tetragonal Bi5Ba8Se (space group I-4), neutral missing bismuth atom (site 1 of 2), 28-atom supercell, elemental reference states by optB88-vdW (remark: doubtful: it includes the strain energy of another functional's geometry) => formation enthalpy 1.65 eV
tetragonal Ga7As2Sb5 (space group I-4m2), neutral missing antimony atom (site 2 of 3), 28-atom supercell, elemental reference states by HSE06 hybrid DFT (remark: doubtful: it includes the strain energy of another functional's geometry) => formation enthalpy 3.29 eV
CsAlTe3 (space group P21/c), neutral Ar interstitial, 40-atom cell, from the pure elements by DFT (PBEsol) => formation enthalpy 0.50 eV
monoclinic ordered YSc1.5In0.5N3 (space group Pm), neutral missing yttrium atom (site 1 of 2), 24-atom supercell, elemental reference states by r2SCAN meta-GGA => formation enthalpy 9.63 eV
orthorhombic WRuO5 (space group Amm2), neutral missing ruthenium atom, 28-atom supercell, elemental reference states by r²SCAN-L (remark: doubtful: it includes the strain energy of another functional's geometry) => formation enthalpy 3.94 eV
trigonal Al2NiPd3Zr2 (space group P3m1), neutral missing aluminum atom (next to 3 Ni and 3 Pd), 32-atom supercell, elemental reference states by DFT (PBEsol) => formation enthalpy 3.03 eV
rhombohedral HfIn2MnO6 (space group R3), neutral missing indium atom (site 2 of 2), 40-atom supercell, elemental reference states by DFT (PBEsol) => formation enthalpy 1.88 eV
monoclinic BiLaRb2Se4 (space group P2/m), neutral bismuth on the lanthanum site, 32-atom supercell, elemental reference states by r2SCAN meta-GGA => formation enthalpy 4.74 eV
orthorhombic ZnCaBaTe3 (space group Cmcm), neutral missing zinc atom, 36-atom supercell, elemental reference states by GAM (remark: doubtful: it includes the strain energy of another functional's geometry) => formation enthalpy 1.58 eV
orthorhombic Zn3Hg3S4Se2 (space group Pmm2), neutral sulfur on the selenium site (next to 4 Hg), 24-atom supercell, elemental reference states by HSE06 hybrid DFT (remark: doubtful: it includes the strain energy of another functional's geometry) => formation enthalpy 0.08 eV
tetragonal Ni2CeSi2 (space group I4/mmm), neutral missing silicon atom, 25-atom supercell, elemental reference states by r2SCAN meta-GGA => formation enthalpy 3.06 eV
tetragonal Sn3GaMg4 (space group P4/mmm), neutral tin self-interstitial, 32-atom supercell, elemental reference states by PET-OMat-S (machine-learned potential) => formation enthalpy 0.72 eV